Sr3Rh2Sn2 (space group Pbcm) by r²SCAN -> volume 27.1 Å^3/atom
Sc2InSe (space group P63/mmc), neutral In vacancy by r²SCAN -> total magnetic moment change ΔM upon vacancy formation 1.28 Bohr magnetons
bismuth manganese oxide BiMn2O6 (space group P-31m), neutral oxygen vacancy defect (VO), at the O-rich extreme by r²SCAN -> formation energy 1.52 eV
Ca6RuO8 (space group Fm-3m) by r²SCAN -> formation energy -2.83 eV/atom
Y8MnSc23O48 (space group P1) by r²SCAN -> bulk modulus B 173 GPa
calcium rhodium silicide CaRh6Si4 (space group P-6m2) by r2SCAN, with faces that a learned potential relaxed and DFT didn't -> formation energy of a 5 nm nanoparticle from MLIP-relaxed slabs (no DFT relaxation) -0.703 eV/atom
Mg3Si2 (space group P4/mbm), interstitial Be by r²SCAN -> Be binding energy (one added atom) -1.66 eV, ΔV on adding one Be atom 15.8 Å³, ΔM_tot of the cell on adding one Be atom 0.00 Bohr magnetons
Fe7Tc(PO4)8 (space group Pm) by r2SCAN+U -> volume 11.5 Å^3/atom
Ga10Ge2O19 (space group Cmc2_1) by r2SCAN for the defects, against the other code's G0W0 band edges -> p-type Fermi-level pinning energy relative to the G₀W₀ valence band maximum 3.32 eV, depth of the n-type pinning level below the G₀W₀ quasiparticle CBM 0.62 eV
palladium telluride Pd3Te2 (space group Cmcm) by GGA-PBEsol -> calculated bandgap energy 0.00 eV
scandium carbide Sc4C3 (space group I-43d) by HSE06+D3 -> calculated bandgap energy 0.87 eV
thulium telluride TmTe (space group Fm-3m) by r2SCAN+rVV10 -> formation energy -1.39 eV/atom